DFT results

Ti2VAlC (P4/mmm); DFT-r2SCAN; real part of the dielectric function at 633 nm: 10; imaginary part of the dielectric function at 633 nm: 21
Li<sub>3</sub>Mn<sub>2</sub>HfSe<sub>6</sub> (No. 12); DFT-r2SCAN; μ<sub>0M</sub>: 0.44 T; degree of spin polarisation at the Fermi energy: 100 %
K2SnI2Br2 (C2/m); r²SCAN+rVV10; electron effective mass along b: 0.25 m_0; m<sub>e</sub>* at 3° from c: 0.93 m_0; electron mass in a direction 3° away from the perpendicular to the b–c plane: 4.5 m_0
Ba<sub>2</sub>Ag<sub>2</sub>F<sub>7</sub> (No. 12); DFT-r2SCAN; shear modulus: 15.1 GPa; E-modulus: 41.1 GPa; Poisson coefficient: 0.36; crystal density: 5.49 g/cm3; bulk modulus (K): 39.2 GPa; universal anisotropic index: 4.1
HfFe<sub>4</sub>Al<sub>8</sub> (No. 139); DFT-r2SCAN; absolute local spin moment on Hf including SOC: 0.23 μ_B; absolute local spin moment on Fe including SOC: 1.87 μ_B; total spin moment (SOC included): 6.38 μB per formula unit
PdSe<sub>2</sub>S<sub>4</sub>Br<sub>2</sub> (No. 2); r²SCAN+rVV10; principal component of the electric field gradient at the selenium site: -41.4 ×10²¹ V/m²; η of the EFG at Se: 0.26; principal component of the electric field gradient at the bromine site: 38.9 ×10²¹ V/m²; η of the EFG at Br: 0.09; absolute value of the nuclear quadrupole coupling constant of bromine: 291 MHz; frequency of the uppermost Br NQR line: 145 MHz
V2O4(SO4) (Pnma); r²SCAN+rVV10; effective mass of electrons along the crystallographic a axis: 0.60 m_0; conduction-band effective mass along c: 7.2 m_0; electron effective mass along b: 7.4 m_0
Cs<sub>3</sub>PbHg<sub>2</sub>F<sub>9</sub> (No. 164); DFT-r2SCAN; ab-plane effective electron mass: 0.49 m_0; conduction-band effective mass along c: 0.42 m_0
Ba<sub>2</sub>HOI (No. 12); r²SCAN+rVV10; formation energy: -2.02 eV atom⁻¹
RbPaOS2 (P21/m); r²SCAN+rVV10 shifted to the HSE06 gap; long-wavelength index of refraction: 2.09; clamped-ion dielectric permittivity ε(∞): 4.37; real part of the complex refractive index at 589 nm: 2.19; long-wavelength birefringence: 0.256; refractive-index anisotropy at 589 nm: 0.325; Abbe coefficient: 14
Ba<sub>3</sub>Rh<sub>4</sub>In<sub>2</sub> (No. 12); DFT-r2SCAN; elastic modulus c<sub>44</sub>: 20.8 GPa; elastic modulus c<sub>55</sub>: 21.4 GPa; elastic modulus c<sub>66</sub>: 16.0 GPa; elastic modulus c<sub>15</sub>: -4.9 GPa; elastic modulus c<sub>25</sub>: 7.3 GPa; elastic modulus c<sub>35</sub>: 11.7 GPa
Ta2V2C3 (C2/m); DFT-r2SCAN; bulk resistivity times mean free path along the axis where the product is largest: 14.7 ×10⁻¹⁶ Ω m²
TiW2Cr (F-43m); DFT-r2SCAN; CIE 1976 lightness: 80; CIELAB a*: -1; b* coordinate in CIELAB colour space: 2; C* value in CIELAB color space: 2
Zr3Bi2Sb (Cmcm); r²SCAN+rVV10; DOS(E<sub>F</sub>) (with SOC): 0.54 per eV per atom
SrAgCoF6 (P42nm); r²SCAN+U; mean net atomic charge of Ag from Bader analysis: 0.83 e; mean net atomic charge of Sr from Bader analysis: 1.74 e; mean net atomic charge of Co from Bader analysis: 1.99 e; mean net atomic charge of F from Bader analysis: -0.76 e
C6H8N2NiO4S (Cmcm); r²SCAN+rVV10; volume scaling exponent of the magnetic moment: -0.05; bulk modulus (K): 35.0 GPa
Ba<sub>2</sub>CuOsO<sub>6</sub> (No. 139); DFT-r2SCAN; B<sub>0</sub>: 122 GPa
Rb<sub>3</sub>LiU<sub>3</sub>S<sub>8</sub> (No. 166); DFT-HSE06; computed smallest direct gap: 2.39 eV
Pd<sub>4</sub>CuAl<sub>5</sub> (No. 123); DFT-r2SCAN; volume-normalised absorption cross-section of a small spherical particle in water over 400–700 nm: 26 μm²/μm³; volume-normalised absorption cross-section of a small spherical particle in water over 700–1350 nm: 3.4 μm²/μm³
Ta2V3Mn (P63/mmc); DFT-r2SCAN; principal component of the electric field gradient at the tantalum site: -3.75 ×10²¹ V/m²; η of the EFG at Ta: 0.00; absolute value of the nuclear quadrupole coupling constant of tantalum: 288 MHz; frequency of the uppermost Ta NQR line: 61.7 MHz; principal component of the electric field gradient at the vanadium site: -0.56 ×10²¹ V/m²; η of the EFG at V: 0.19
Sc<sub>2</sub>Mn<sub>3</sub>Ir (No. 194); DFT-r2SCAN; net magnetic moment μ: 0.41 μB per atom
In<sub>15</sub>SnBi<sub>4</sub> (No. 123); r²SCAN+rVV10; bulk resistivity times mean free path along the axis where the product is largest: 11.7 ×10⁻¹⁶ Ω m²
LaCu2As2O4Se2 (C2/m); DFT-r2SCAN; position of the reflectivity dip: 520 nm; reflectance at the dip: 23 %
Y<sub>2</sub>In<sub>3</sub>Si<sub>2</sub> (No. 12); DFT-r2SCAN; shear modulus: 44.0 GPa; E-modulus: 110 GPa; Poisson coefficient: 0.25; crystal density: 6.15 g/cm3; bulk modulus (K): 71.9 GPa; universal anisotropic index: 0.35